Crystal & Symmetry & System & Functional & Remark & Result & measured \\
\hline
V$_{3}$CoNi$_{2}$Si$_{3}$ & P2$_{1}$/c & - & DFT-r2SCAN & - & magnetization M 0.0 μB per atom & - \\
Cu$_{3}$Mo$_{2}$O$_{9}$ & P$\bar{1}$ & - & r2SCAN+U & not an altermagnet & degree of spin polarisation of a current flowing in the best direction 0.00 %; maximum altermagnetic spin splitting 0.00 eV; mean altermagnetic band splitting 0.000 eV & - \\
PtAu$_{2}$MoO$_{6}$ & Cmc2$_{1}$ & - & DFT-r2SCAN & - & volume 13 Å³/atom & - \\
ZrNb3Fe8 & P3m1 & - & DFT-r2SCAN & - & maximum local magnetic moment 2.65 Bohr magnetons; volume magnetization μ$_{0M}$ 1.16 T; magnitude of the spin polarisation of the Fermi-level density of states 40 %; energy by which FM order is favored over the best competing order 14 meV per magnetic atom & - \\
CoPd17Si9 & Amm2 & j: 0.3, double counting: fixed, bands: pbesol, kelvin: 600 & PBEsol+DMFT at 600 K with J = 0.3 eV and a fixed double counting, paramagnetic & - & E$_{g}$ (DMFT, paramagnetic) 0.0 eV; DMFT mass renormalization 1.71; coefficient of the T-linear electronic heat capacity per formula unit in DMFT 42.8 mJ/(mol K²); largest persistent on-site moment along one axis in the paramagnetic DMFT solution 0.84 Bohr magnetons; max. local √⟨m_z²⟩ (DMFT) 1.46 Bohr magnetons & - \\
NaHgAs & P4/nmm & - & the relaxation of a second structure type (r2SCAN) & - & DFT energy gap shift ΔE$_{g}$ on adopting the C1_b (half-Heusler) structure 0.00 eV; volumetric change ΔV/V on adopting the C1_b (half-Heusler) structure -1.1 % & - \\
RuTeS & P2$_{1}$ & - & r2SCAN+rVV10 & - & calculated bandgap energy 0.7 eV & - \\
CuGaGeP3 & P2221 & - & r2SCAN+rVV10 & - & ΔH$_{f}$ -0.2 eV per atom & - \\
SiO$_{2}$ & R$\bar{3}$m & - & r2SCAN+U+rVV10 & - & magnetization M 0.0 μB per atom & - \\
Co$_{7}$Rh & Fm$\bar{3}$m & - & DFT-r2SCAN & - & volume 11 Å³/atom & - \\
Ti$_{2}$MoFe$_{4}$Sn & P4/mmm & - & DFT-r2SCAN & - & compression modulus 128 GPa & - \\
BiInTe & P$\bar{3}$m1 & - & optB86b-vdW & - & magnetization M 0.0 μB per atom & - \\
Au$_{2}$Al$_{3}$Si$_{5}$ & P2$_{1}$/m & - & DFT-r2SCAN & - & E$_{hull}$ (compound itself excluded from the hull) 65 meV/atom; DOS(E$_{F}$) 0.17 per eV per atom & - \\
Mg$_{2}$SiO$_{4}$ & P4/nmm & - & DFT-r2SCAN & - & ΔH$_{f}$ -2.8 eV per atom & Mg2SiO4 (forsterite, Pnma): formation enthalpy = -2175.7 kJ/mol (298 K) \\
CdSiP$_{2}$ & I$\bar{4}$2d & - & derived from G0W0 from HSE06 & - & E$_{g}$(G0W0) − E$_{g}$(HSE06) 0.32 eV & - \\
Rb7Si2O7(NO3) & R3 & - & DFT-r2SCAN & - & volume 21 Å³/atom & - \\
SmScRu$_{2}$Si$_{2}$ & P4/nmm & - & DFT-r2SCAN & - & theoretical density 6.69 g cm⁻³; DOS(E$_{F}$) 0.677 per eV per atom & - \\
CaLaO$_{2}$ & P$\bar{3}$m1 & - & DFT-r2SCAN & - & volume 15 Å³/atom & - \\
FeBe$_{2}$B$_{2}$ & C2/m & - & DFT-r2SCAN & - & theoretical density 3.88 g cm⁻³; atomisation energy per atom 4.90 eV per atom; DOS(E$_{F}$) 0.231 per eV per atom & - \\
Hf$_{6}$FeAl$_{2}$ & P$\bar{6}$2m & - & DFT-r2SCAN & - & maximum local magnetic moment 1.27 Bohr magnetons; volume magnetization μ$_{0M}$ 0.00 T; magnitude of the spin polarisation of the Fermi-level density of states 0.00 %; energy by which FM order is favored over the best competing order -20 meV per magnetic atom & - \\
Zr$_{3}$TiN$_{4}$ & R$\bar{3}$m & - & DFT-r2SCAN & - & ΔH$_{f}$ -1.9 eV per atom & - \\
Al$_{2}$RhO$_{5}$ & Cmcm & - & DFT-r2SCAN & - & volume 10 Å³/atom & - \\
ZrTa$_{2}$O$_{7}$ & P$\bar{1}$ & - & r2SCAN+rVV10 & - & volume 12 Å³/atom & - \\
MgMn$_{2}$MoO$_{6}$ & Ibca & - & r2SCAN+U & - & maximum local magnetic moment 4.12 Bohr magnetons; volume magnetization μ$_{0M}$ 0.21 T; energy by which FM order is favored over the best competing order -11 meV per magnetic atom & - \\
Bi$_{8}$IrO$_{15}$ & P1 & - & DFT-r2SCAN & - & E(lowest collinear) − E(spin spiral) 0.0 meV per magnetic atom; spin-spiral rotation angle per unit length 0 ° per nm; canting angle from collinear alignment of the spin spiral's closest spins that rotate relative to each other 0.00 degrees; fraction of the spin-twist energy cost canceled by competing exchange interactions 35 % & - \\
BaHgSnTe$_{4}$ & Ama2 & - & G0W0 from r2SCAN (with r2SCAN's spin-orbit coupling added) & - & calculated smallest direct gap from G0W0 with spin-orbit coupling 1.39 eV; calculated G0W0+SOC direct–fundamental gap difference 0.17 eV & - \\
Ti$_{5}$Te$_{6}$ & R$\bar{3}$ & - & r2SCAN+rVV10 & - & ΔH$_{f}$ -0.8 eV per atom & - \\
NaBi2SbO6 & P-1 & no spin & r2SCAN+rVV10 & - & volume 14 Å³/atom & - \\
Sc$_{2}$Ga$_{3}$N$_{5}$ & Pmn2$_{1}$ & - & DFT-r2SCAN & - & magnetization M 0.0 μB per atom & - \\
Fe$_{6}$SiAs$_{2}$ & P$\bar{6}$2m & - & DFT-r2SCAN & - & ΔH$_{f}$ -0.1 eV per atom & - \\
Mn$_{3}$Ir & I4/mmm & (213) surface plane & DFT-r2SCAN & - & vacuum work function 4.2 eV & - \\
Cu$_{2}$ScAlO$_{4}$ & P3 & - & PET-MAD, harmonic, on a structure that the potential relaxed and DFT didn't & - & minimum optical mode frequency at Γ from a machine-learning force field (MLFF, imaginary modes negative) 17 cm-1; highest zone-centre mode wavenumber from an ML force field neglecting LO/TO splitting 833 cm-1; lowest phonon frequency at cell-doubling wavevectors from a machine-learning potential (negative if imaginary) 8 cm-1; wavenumber of the largest imaginary mode from a machine-learned force field (written as negative, 0 if absent) 0 cm-1; highest phonon wavenumber calculated with a machine-learning force field 833 cm-1; first moment of the normalised phonon DOS from a machine-learned potential 370 cm-1 & - \\